{"formula": "SiMe4 adsorbed on bare rutile TiO2(110)", "case": "coverage 0.87 per nm², intact", "xc": "r2SCAN+rVV10", "net charge of the adsorbed species by Bader partitioning [e]": 0.06, "adsorption-induced vacuum level shift [eV]": -0.53}
{"formula": "OBO adsorbed on Rh(211)", "xc": "rev-vdW-DF2", "net charge of the adsorbed species by Bader analysis [e]": -0.73, "adsorption-induced work function change at a coverage of one adsorbate per 1.07 nm² [eV]": 0.33, "highest unscaled harmonic adsorbate frequency ω_max [cm⁻¹]": 1336}
{"formula": "Ru(cymene)(tmm) adsorbed on Ru(0001) precovered with 5.0 H per nm²", "case": "1.59 nm² cell, cymene: p-cymene, tmm: trimethylenemethane", "xc": "rev-vdW-DF2", "remark": "the search may have missed a lower arrangement of the layer", "net charge of the adsorbed species by Bader analysis [e]": -0.01, "ΔΦ_ads [eV]": -1.21, "highest unscaled harmonic adsorbate frequency ω_max [cm⁻¹]": 3121}
{"formula": "MoCl2* on Mo(110)", "xc": "rev-vdW-DF2", "net charge of the adsorbed species by Bader analysis [e]": -0.68, "adsorption-induced work function change at a coverage of one adsorbate per 1.12 nm² [eV]": -0.07, "highest unscaled harmonic adsorbate frequency ω_max [cm⁻¹]": 325}
{"formula": "HCl/Si(111):OH, with each top-layer Si bonded to a single OH", "case": "coverage 0.87 per nm², intact", "xc": "r2SCAN+rVV10", "remark": "partly dissociated, with a bond stretched by over 18%; an idealized termination; some Bader basins are ill defined", "net charge of the adsorbed species by Bader partitioning [e]": -0.07}
{"formula": "atomic Cl on GaN(0001) with three NH2 and one NH3 per four top Ga atoms", "case": "coverage 0.95 per nm²", "xc": "r2SCAN+rVV10", "remark": "the slab has an unscreened polarization field", "net charge of the adsorbed species by Bader partitioning [e]": -0.49, "adsorption-induced vacuum level shift [eV]": 0.97, "absolute net spin population of the adsorbate from Hirshfeld analysis [Bohr magnetons]": 0.43}
{"formula": "AlMeCl2 adsorbed on hydroxylated α-Al2O3(0001), with 15.3 bridging OH per nm²", "case": "coverage 0.73 per nm², intact", "xc": "r2SCAN+rVV10", "net charge of the adsorbed species by Bader partitioning [e]": 0.05, "adsorption-induced vacuum level shift [eV]": 1.08}
{"formula": "RuO4 on clean monoclinic HfO2(-111)", "case": "coverage 0.76 per nm², intact", "xc": "r2SCAN+rVV10", "remark": "the gap nearly closes, so it's sensitive to the cell and method", "net charge of the adsorbed species by Bader partitioning [e]": -0.26, "adsorption-induced vacuum level shift [eV]": -0.05}
{"formula": "SiH2I2 adsorbate on the (101) surface of α-cristobalite SiO2 bearing 2.4 Me3SiO– and 2.4 OH groups per nm²", "case": "coverage 0.61 per nm², intact", "xc": "r2SCAN+rVV10", "remark": "one of several forms of this termination", "net charge of the adsorbed species by Bader partitioning [e]": 0.05, "adsorption-induced vacuum level shift [eV]": 0.01}
{"formula": "SiMe2(NMe2)2 adsorbed on β-Si3N4(0001) with 6.0 OH and 6.0 NH per nm²", "case": "coverage 0.67 per nm², intact", "xc": "r2SCAN+rVV10", "remark": "the surface is metastable, as it has a lower form", "net charge of the adsorbed species by Bader partitioning [e]": 0.14, "adsorption-induced vacuum level shift [eV]": -0.89}
{"formula": "PH2 adsorbed on Al/Co-terminated CoAl(110)", "xc": "rev-vdW-DF2", "net charge of the adsorbed species by Bader analysis [e]": -0.31, "adsorption-induced work function change at a coverage of one adsorbate per 0.91 nm² [eV]": -0.23, "highest unscaled harmonic adsorbate frequency ω_max [cm⁻¹]": 2244}
{"formula": "SiF adspecies on the Si-terminated (011) surface of IrSi (cell axes b < a < c)", "xc": "rev-vdW-DF2", "net charge of the adsorbed species by Bader analysis [e]": 0.65, "adsorption-induced work function change at a coverage of one adsorbate per 1.57 nm² [eV]": 0.11, "highest unscaled harmonic adsorbate frequency ω_max [cm⁻¹]": 845}
{"formula": "Ru(CH2C(CH)CH2) adsorbed on Ru/Si-terminated CsCl-type RuSi(110)", "xc": "rev-vdW-DF2", "net charge of the adsorbed species by Bader analysis [e]": -0.75, "adsorption-induced work function change at a coverage of one adsorbate per 0.97 nm² [eV]": -0.54, "highest unscaled harmonic adsorbate frequency ω_max [cm⁻¹]": 3083}
{"formula": "PF3 adsorbed on Ir(111) already carrying 5.6 CO adsorbates per square nanometre", "case": "1.61 nm² cell", "xc": "rev-vdW-DF2", "net charge of the adsorbed species by Bader analysis [e]": 0.15, "ΔΦ_ads [eV]": -0.04, "highest unscaled harmonic adsorbate frequency ω_max [cm⁻¹]": 845}
{"formula": "HNMe2 adsorbed on Si0.5Ge0.5(100)-(2×1), with one H on each dimer atom", "case": "coverage 0.82 per nm², intact", "xc": "r2SCAN+rVV10", "remark": "one random arrangement of the alloy", "net charge of the adsorbed species by Bader partitioning [e]": 0.00, "adsorption-induced vacuum level shift [eV]": -0.30}
{"formula": "MeOH adsorbed on fluorinated bixbyite Y2O3(111), with 3.1 bridging F per nm²", "case": "coverage 0.52 per nm², intact", "xc": "r2SCAN+rVV10", "net charge of the adsorbed species by Bader partitioning [e]": -0.01, "adsorption-induced vacuum level shift [eV]": -0.14}
{"formula": "SiClCH3 adsorbed on the Si-terminated Mo5Si3(110) surface", "xc": "rev-vdW-DF2", "net charge of the adsorbed species by Bader analysis [e]": -0.14, "adsorption-induced work function change at a coverage of one adsorbate per 1.01 nm² [eV]": 0.11, "highest unscaled harmonic adsorbate frequency ω_max [cm⁻¹]": 3013}
{"formula": "NH adsorbed on hydroxylated monoclinic ZrO2(-111) with 4.5 × 10¹⁴ bridging OH per cm²", "case": "coverage 0.75 per nm², intact", "xc": "r2SCAN+rVV10", "net charge of the adsorbed species by Bader partitioning [e]": -0.38, "adsorption-induced vacuum level shift [eV]": -0.10, "absolute net spin population of the adsorbate from Hirshfeld analysis [Bohr magnetons]": 0.00}
{"formula": "cyclo-CCHCH(O)CH2CH2CH adsorbed on W(110)", "xc": "rev-vdW-DF2", "net charge of the adsorbed species by Bader analysis [e]": -1.75, "adsorption-induced work function change at a coverage of one adsorbate per 1.14 nm² [eV]": -0.75, "highest unscaled harmonic adsorbate frequency ω_max [cm⁻¹]": 3008}
{"formula": "HF adsorbed on hydroxylated wurtzite ZnO(0001) with 5.6 bridging OH per nm²", "case": "coverage 0.92 per nm², intact", "xc": "r2SCAN+rVV10", "remark": "the slab has an unscreened polarization field; at best metastable, as a reacted form is lower in r2SCAN+rVV10", "net charge of the adsorbed species by Bader partitioning [e]": -0.09, "adsorption-induced vacuum level shift [eV]": 0.42}
{"formula": "SiH4 adsorbed on amorphous Ta2O5 with 4.7 OH per nm²", "case": "coverage 0.79 per nm², intact", "xc": "r2SCAN+rVV10", "remark": "one small patch, and a learned potential made the glass; the surface is metastable, as it has a lower form", "net charge of the adsorbed species by Bader partitioning [e]": 0.02, "adsorption-induced vacuum level shift [eV]": 0.03}
{"formula": "Cu(CH3N(CH3)CH2C(CH3)O)(dmap) adsorbed on Al-terminated θ-CuAl2(001)", "case": "dmap: 1-dimethylamino-2-propoxide", "xc": "rev-vdW-DF2", "remark": "a bond is so stretched that an adsorbate may be little more than its pieces; some starts fell apart, so it may be short-lived", "net charge of the adsorbed species by Bader analysis [e]": -2.65, "adsorption-induced work function change at a coverage of one adsorbate per 1.83 nm² [eV]": -1.16, "highest unscaled harmonic adsorbate frequency ω_max [cm⁻¹]": 3053}
{"formula": "dmap adsorbed on Ni-terminated δ-Ni2Si(100) (axes b < a < c)", "case": "dmap: 1-dimethylamino-2-propoxide", "xc": "rev-vdW-DF2", "net charge of the adsorbed species by Bader analysis [e]": -0.66, "adsorption-induced work function change at a coverage of one adsorbate per 1.05 nm² [eV]": -1.23, "highest unscaled harmonic adsorbate frequency ω_max [cm⁻¹]": 3044}
{"formula": "Al(CH3)3 adsorbed on the CO-precovered (8.5 nm⁻²), Al/Ni-terminated NiAl(110) surface", "case": "0.94 nm² cell", "xc": "rev-vdW-DF2", "remark": "it may split as it lands", "net charge of the adsorbed species by Bader analysis [e]": 0.07, "ΔΦ_ads [eV]": 0.23, "highest unscaled harmonic adsorbate frequency ω_max [cm⁻¹]": 3011}
{"formula": "Cl* on Si-terminated Mo3Si(110) with C6H6* preadsorbed at a coverage of 3.0 nm⁻²", "case": "2.03 nm² cell", "xc": "rev-vdW-DF2", "net charge of the adsorbed species by Bader analysis [e]": -0.61, "ΔΦ_ads [eV]": 0.12, "highest unscaled harmonic adsorbate frequency ω_max [cm⁻¹]": 232}
{"formula": "COS adsorbed on a bare TiSi2 (C54) (001) slab", "case": "coverage 0.64 per nm², intact", "xc": "r2SCAN+rVV10", "remark": "partly dissociated, with a bond stretched by over 18%; the thin slab distorts; the surface is metastable, as it has a lower form", "net charge of the adsorbed species by Bader partitioning [e]": -2.21, "change in work function on adsorption (ΔΦ) [eV]": 0.28}
{"formula": "atomic Al adsorbed on Al-terminated γ-TiAl(110)", "xc": "rev-vdW-DF2", "net charge of the adsorbed species by Bader analysis [e]": -0.16, "adsorption-induced work function change at a coverage of one adsorbate per 1.37 nm² [eV]": 0.09, "highest unscaled harmonic adsorbate frequency ω_max [cm⁻¹]": 195}
{"formula": "HNCO on unpassivated, bare Cu(111)", "case": "coverage 1.14 per nm², intact", "xc": "r2SCAN+rVV10", "net charge of the adsorbed species by Bader partitioning [e]": -0.65, "change in work function on adsorption (ΔΦ) [eV]": 0.27}
{"formula": "CF3 precursor or reactant on an unpassivated cubic TaN (100) surface, distorted", "case": "coverage 0.65 per nm², intact", "xc": "r2SCAN+rVV10", "remark": "the thin slab distorts; the surface is metastable, as it has a lower form; at best metastable, as a reacted form is lower in r2SCAN+rVV10; a bond of the surface opens", "net charge of the adsorbed species by Bader partitioning [e]": 0.06, "change in work function on adsorption (ΔΦ) [eV]": 0.21, "absolute net spin population of the adsorbate from Hirshfeld analysis [Bohr magnetons]": 0.00}
{"formula": "SF6 adsorbed on bare NiSi(010), in the setting Pnma, whose b is the shortest axis", "case": "coverage 0.89 per nm², intact", "xc": "r2SCAN+rVV10", "remark": "the thin slab distorts; the surface is metastable, as it has a lower form; at best metastable, as a reacted form is lower in r2SCAN+rVV10", "net charge of the adsorbed species by Bader partitioning [e]": -0.06, "change in work function on adsorption (ΔΦ) [eV]": -0.13}